PBEsol predicts that Na2CuAgCo4O8 [P-1] (remark: doubtful: it relaxed to a cell whose proportions differ from the given one's by over 8%) has a ΔE_f of -1.0 eV atom⁻¹.
PBEsol gives the (11-20) surface plane of CdSiNSb [P3m1] (3.9 Å thick layer) a valence band maximum below the vacuum level of 5.0 eV.
MACE-MPA-0+D3(BJ) (machine-learned potential) predicts that In2SeS [Cm] has a V/N of 29 Å3/atom.
PBEsol predicts that the (100) surface of BaNiS2 [P4/nmm] (10.8 Å film) has a mean nearest-neighbour (NN) spacing of 2.442 Å, a slab thickness between the outermost nuclei of 8.874 Å and a smallest interatomic separation of 2.176 Å.
r2SCAN+rVV10 gives a neutral Si monovacancy (site 3 of 8) in ordered Hf₀.₁₂₅Ti₀.₈₇₅Si [Pm] (32-atom supercell, elemental reference states) (remark: doubtful: it includes the strain energy of another functional's geometry) an E_f of 2.7 eV.
PBEsol predicts that TiMoN₂ [P3m1] has a cell length a of 2.843 Å and a unit-cell parameter c of 11.02 Å.
PBEsol gives ordered Al₀.₄Sc₀.₆N [Immm] a ΔE_f of -1.7 eV atom⁻¹.
vdW-DF-cx predicts that FeSi-type CoGe has a V/N of 12 Å3/atom.
PBEsol predicts that RuCoAl [I4mm] has a softest optical mode frequency at q = 0 (negative if unstable) of 227.3 1/cm.
Measurements on Bi2Se3 (tetradymite, R-3m) find a band gap of 0.27 eV (298 K). PBE+D4 gives orthorhombic Bi₂Se₃ a theoretical direct band gap of 0.958 eV.
PBEsol gives Te incorporated on the Sb sublattice in zinc-blende GaSb (substitution level 1/16) a cell length a of 6.139 Å, an average nearest-neighbor distance at the 4-coordinate dopant site of 2.750 Å and a change in cell volume per atom of 1.306 %.
PBEsol predicts that the (10-10) surface plane of K₂Sb₂HfS₆ [P-3] (5.9 Å thick layer) has an electron affinity (EA) of 3.5 eV.
PBE gives the (001) surface plane of ZrTa₂C₃ [Immm] (9.6 Å thick layer) a work function Φ of 4.3 eV.
HSEsol predicts that Hf₃TiS₅Se₃ [P3m1] has a theoretical largest E_g near the Fermi energy of 0.724 eV and a theoretical ε(lowest unoccupied) − ε(highest occupied) of 0.724 eV.
optB88-vdW predicts that a neutral N monovacancy (next to 6 W) in TaW₂N₃ [P-6m2] (supercell size: 24 atoms) has an electronic density of states near the Fermi level (within about 0.4 eV) of 0.296 states/eV per atom.
RPBE+D3 predicts that the (111) surface plane of fcc Al (6.9 Å thick layer) (remark: doubtful) has an electronic density of states near the Fermi level (within about 0.2 eV) of 0.359 states/eV per atom.